Computed values

ScCl₃, two-dimensional (2D) nanosheet by PW91 → calculated E_gap 3.93 eV
YMn₂Ge₂C (P4/mmm, tetragonal), AFM, alternating (110) planes by RPBE → calculated E_gap 0.00 eV
AgHTa₂O₆ (R3, rhombohedral) by PBE0@PBE → calculated E_gap 4.98 eV
ScZnInO4 (R3m) by r2SCAN+rVV10 → calculated E_gap 2.30 eV